| Compound | Symmetry | Case | Method | Remark | Result |
|---|---|---|---|---|---|
| OH-terminated amorphous SiO2 (4.1 OH nm⁻²) | - | reaction O-H* + HfCpCl3 → O-HfCl3* + CpH (HfCpCl3 = trichloro(cyclopentadienyl)hafnium) at a full inhibitor layer of (dimethylamino)trimethylsilane (bound by SiMe3(NMe2) + H* → SiC3H9* + C2H7N; 2.8 per nm²), surface cell area 1.45 nm², p = 10 Pa | transition-state theory on HSE06-D3(BJ)//r2SCAN+rVV10 | not checked against measurements; a higher saddle may lie on the way; one patch of a glass that a learned potential made; the slab has a lower form; with estimated vibrations | log10 of the rate constant of the reaction from the adsorbed state in s⁻¹ (250 °C) -17.1 |
| CH3C(O)CHCHC(CC)CC(ads) → CH2C(O)CHCHC(CC)CC(ads) + H(ads) on the Ru(10-11) surface | - | - | rev-vdW-DF2 | not checked against measurements | reaction energy (each species adsorbed separately) -0.51 eV |
| elementary step SiH4* + Cl* ⟶ SiH3* + HCl* on Cl-precovered Rh(111) at 4.0 Cl per nm² | - | surface cell area 1.01 nm² | harmonic transition-state theory on r2SCAN+rVV10//rev-vdW-DF2 | the same calculation in rev-vdW-DF2 missed its lab check on clean surfaces' barriers; an adsorbed state may be short-lived; it may split as it lands; the saddle has no imaginary mode on a rigid slab; a lower path, on which other bonds change too, may exist; DFT didn't follow the whole path; the slab's lower magnetic state isn't used | log10 of the forward rate constant in s⁻¹ (200 °C, per site at unit coverages) 9.5; log10 of the forward rate constant in s⁻¹ (300 °C, per site at unit coverages) 10.0; log10 of the forward rate constant in s⁻¹ (400 °C, per site at unit coverages) 10.3 |
| bare RuAl(110) | - | C atom (bonded to 3 H and Si; one of 3 alike) of intact adsorbed SiMe3Cl, coverage 1.00 per nm² | RPBE ΔSCF on r2SCAN+rVV10 geometries | not checked against measurements; at best metastable, as a reacted form is lower; the hole is probably overscreened in this small cell; a charge-transfer final state, so the main line may lie higher | core-level C 1s binding-energy shift (relative to C bonded to 3 H and Si in gaseous SiMe3Cl, after adding the adsorbate-free surface's work function) -0.22 eV |
| free film of rock salt (Fm-3m) AlN | - | bare, from bulk and surface energies alone | LDA on r2SCAN+rVV10 geometries | the same calculation in r2SCAN+rVV10 missed its lab check; rough under about 2 nm | thickness below which it is more stable than the wurtzite (P63mc) phase (at that phase's density) 1.0 nm |
| gas-phase ion-pair formation e⁻ + SiMeEt → SiMe⁺ + C2H5⁻ + e⁻ | - | - | ωB97M-V//ωB97X-D3(BJ) | not checked against measurements | thermochemical threshold energy at 0 K 10.07 eV |
| amorphous ZrO2 | - | reaction Zr-O + H2O → Zr-OH + H-O of one molecule with one Zr-O bond, at one 2.05 Å bond picked as typical, with the attacked Zr bonded to 7 O, and the leaving O to 3 Zr at angles of 98° and 140° to the bond | r2SCAN+rVV10 | this method missed its lab check on reaction energies; a learned potential made the glass; other bonds change too; the search is unsure in glasses with a metal; the attacked bond doesn't fully break | free energy of reaction (each gas at 1 bar, 25 °C) 0.72 eV; free energy of reaction (each gas at 1 bar, 400 °C) 1.41 eV; free energy of reaction (each gas at 1 bar, 900 °C) 2.30 eV |
| wurtzite indium mononitride | - | interstitial carbon atom (C_i) | HSE06 + a hydrogenic model with r2SCAN's band mass | an unsure finite-size correction; a lower state may be missing; this method missed its lab check | transition level above valence band (+4/+3) 0.59 eV; transition level below conduction band (+4/+3) 0.09 eV; transition level above valence band (+3/+2) 0.63 eV; transition level below conduction band (+3/+2) 0.05 eV; transition level above valence band (+2/+1) 0.66 eV; transition level below conduction band (+2/+1) 0.02 eV |
| beta-Ga2O3 | C2/m | vacancy on Ga's site, tetrahedral Ga site, charge -3, no free-carrier scattering, 1e20 defects/cm³, averaged over directions | PBEsol (partly with r2SCAN force constants) + T-matrix and Boltzmann transport | the same calculation in r2SCAN missed its lab check on dopants that give free carriers; the defect's scattering is probably a little low; the change in the bonds probably reaches beyond the atoms calculated; a lower structure may have been missed; this charge state may not be the stable one | lattice thermal conductivity at 300 K (free paths limited by boundaries to 20 nm) 4.60 W/(m K); lattice thermal conductivity at 300 K (free paths limited by boundaries to 100 nm) 6.87 W/(m K); lattice thermal conductivity at 300 K (free paths limited by boundaries to 1000 nm) 10.1 W/(m K) |
| gas-phase ion-pair formation e⁻ + HfEt(NMe2) → Hf(NMe2)⁺ + C2H5⁻ + e⁻ | - | - | PBE0-D3(BJ)//ωB97X-D3(BJ) | not checked against measurements; the spin-orbit correction may lower a closed shell slightly too much | thermochemical threshold energy at 0 K 9.01 eV |
| α-aluminum(III) oxide | #167 | vacancy–carbon defect pair (VO–CAl), charge 0, spin 1/2, about C1 symmetry, nucleus: Al with 5 O at 1.85 to 2.00 Å and 1 C at 2.23 Å, 2.23 Å from the atom with the most spin | DFT-HSE06 | this charge is never the stable one | net spin on the atom (in its Voronoi cell) 0.042 electrons; net s spin on the atom (in its PAW sphere) 0.008 electrons; net p spin on the atom (in its PAW sphere) 0.014 electrons; net d spin on the atom (in its PAW sphere) 0.006 electrons |
| a free-standing (010) film of 6 cation layers cut from polar orthorhombic (Pca21) HfO2 | - | polar axis c, with 2 H2O taken up on each face per 26 Å² cell | one-shot HSE06 on r2SCAN+rVV10 orbitals and geometries | not checked against measurements | energy relative to the bulk monoclinic (P21/c) phase and free H2O at 0 K 53.7 meV per cation; energy of the crystal that it was cut from relative to the bulk monoclinic (P21/c) phase 71.9 meV per cation |